## dissociation of adsorbed CH2CCCCH2 into adsorbed CH2CC and adsorbed CH2C on the Ru/Si-terminated (110) surface of CsCl-type RuSi
rev-vdW-DF2 results
remark: this method missed its lab check
activation energy from the adsorbed reactant: 0.80 eV
transition-state energy referenced to the vapour-phase reactant: -1.70 eV

## isolated Ga atom on a suspended pristine 1T-HfSe2 monolayer, where it lands, in a periodic sheet of 48 atoms
r2SCAN+rVV10 results
remark: the spin state depends on the k-mesh
energy of the highest occupied state referenced to the atom-side vacuum level: -4.76 eV
lowest unoccupied molecular orbital (LUMO) energy with respect to the vacuum on the atom's side of the sheet: -4.68 eV

## ruthenium (space group No. 225), Pd_Ru at the (111) intrinsic stacking fault, relative to its site in the bulk
r2SCAN (VASP) results
remark: not checked against measurements
site energy ΔE in a hexagonal (ABA) stacking environment, 1.1 Å from the central plane of the planar defect: 0.441 eV
E_site at d = 3.2 Å from the fault center (cubic layer): 0.089 eV
E_site at d = 5.4 Å from the fault center (cubic layer): -0.050 eV
E_site at d = 9.8 Å from the fault center (cubic layer): -0.016 eV

## the reaction Mo(C6H6)2* → Mo(C6H6)* + C6H6* on Mo(110) precovered with 4.6 NH per nm², 1.75 nm² cell
harmonic transition-state theory on rev-vdW-DF2 results
remark: this method missed its lab check on clean surfaces' barriers; any barrier to entering the layer is left out; the saddle is mainly another motion than the bond's breaking; may be too fast, as any rise to the separated fragments isn't counted
log10 of the reactive sticking coefficient at 300 °C, neglecting site blocking by the layer: -0.5

## isolated neutral N–Mg atom pair, lowest electronic state found, relative to the separate atoms
scalar-relativistic LDA results
remark: not checked against measurements
two-body interaction energy at 0.07 Å separation: 10901.4 eV
two-body interaction energy at 0.1 Å separation: 6473.3 eV
two-body interaction energy at 0.125 Å separation: 4541.7 eV
two-body interaction energy at 0.15 Å separation: 3347.8 eV
two-body interaction energy at 0.2 Å separation: 2027.0 eV
two-body interaction energy at 0.25 Å separation: 1334.6 eV

## isolated neutral Ge–Au atom pair, lowest electronic state found, classical scattering by the repulsive part of the potential, Ge striking Au at rest, by laboratory energy
scalar-relativistic r2SCAN results
remark: not checked against measurements
cross-section for nuclear stopping at an energy of 137 eV: 255 eV Å²
cross-section for nuclear stopping at an energy of 411 eV: 504 eV Å²
cross-section for nuclear stopping at an energy of 1369 eV: 948 eV Å²
cross-section for nuclear stopping at an energy of 4106 eV: 1580 eV Å²

## clean (100) surface of silicon with p(2×2) ordering of buckled dimers, C atom (bonded to 3 H and Ga; one of 3 alike) of intact adsorbed GaMe3, coverage 0.85 per nm²
r2SCAN on r2SCAN+rVV10 geometries results
remark: at best metastable, as a reacted form is lower
ground-state Bader charge of C: -0.41 e
Bader charge on C in the core-hole state, including the charge of the hole: -1.21 e
Bader electrons gained by the adsorbate upon core-hole creation (overestimates the charge transfer): 0.17
peak-to-peak variation of the initial-state carbon 1s shift among like atoms: 0.25 eV

## TiO2 in the rutile structure with Ti partially replaced by Be and Sb (1 and 2, respectively, in 8 formula units), lowest arrangement found, stress-free, space group P1, the ideal rutile cell's axes a ≤ b, single domain at 0 K and fixed strain
r2SCAN+rVV10 with PBEsol's Born charges and ε∞ results
remark: this method missed its lab check; the rutile cell is partly reconstructed; the cell is polar, so this may be a frozen ferroelectric's response; undoped rutile TiO2 comes out much too soft
effective dielectric constant along the b axis over a ±1 MV/cm field range: 38.5
change in b-axis polarization from 0 to 1 MV/cm, for the stiffer sign of the field: 3.19 μC/cm2
stored energy density at 1 MV/cm along the b axis for the stiffer field polarity: 1.57 J/cm³
change in polarization on applying 1 MV/cm along the softer of the ±b directions: 3.45 μC/cm2
b-axis energy storage density (ESD) at 1 MV/cm in the softer sense: 1.75 J/cm³

## silicon nitride, Si PKA, β-Si3N4 structure, bonded to 4 N, 182-atom cell at 0 K, kicked about 3° off the line of one of its bonds, towards that neighbour, 3° from pointing at a bonded neighbour, 90° from the c axis, on a line that passes 0.1 Å from the N atom 1.7 Å ahead, one trajectory after a recoil of 22.6 eV
r2SCAN molecular dynamics results
time to peak potential energy: 64.4 fs
distance between the recoiling atom and its original site at the time of maximum PE: 0.12 Å
minimum N–N distance reached in the cell: 1.29 Å
N–Si distance of closest approach in the simulation cell: 1.23 Å
minimum Si–Si distance reached in the cell: 2.34 Å

## gallium phosphide, P-on-Ga antisite, in its lowest form at each charge
DFT-HSE06 results
remark: not checked against measurements
relaxation volume in charge state 0: -1.6 Å³
strain derivative of the formation energy in charge state 0 under tensile biaxial strain in the (001) plane: 10 meV/%
rate of change of the formation energy with uniaxial-stress tensile strain along [110], q = 0, lowest value over orientations: -27 meV/%
dE_f/dε for uniaxial stress ∥ [110] (ε > 0 in tension, q = 0, max. over orientations): 36 meV/%

## tetragonal rutile tin dioxide, Zn at an interstitial site, with the pure elements as reservoirs
DFT-HSE06 results
remark: a lower state may be missing; not checked against measurements
energy of defect formation with the Fermi level at the gap centre: -0.97 eV
most stable charge state with the Fermi level at midgap: 2 e
defect formation energy at the valence band maximum (q = +2): -3.84 eV

## TiN(001)/m-HfO2(010)/TiN(001) stack with 3.7 extra O atoms per nm², O atom (bonded to 3 Hf at 2.08 to 2.27 Å; 2.3 Å from the defect's centre; 4.7 Å into the monoclinic HfO2(010) from the electrode's outer plane) at an O vacancy (4.3 Å into the monoclinic HfO2(010) from the electrode's outer plane) in a stack
LAK ΔSCF on r2SCAN geometries results
remark: atoms' shifts narrowly missed their lab check; one small model of the interface; includes a wider rearrangement of the stack; the shift's zero is unsure by a few tenths of an eV
ΔE_B(O 1s) with respect to the mean E_B 3 to 5.5 Å from the metal in monoclinic HfO2(010) without the defect: 0.01 eV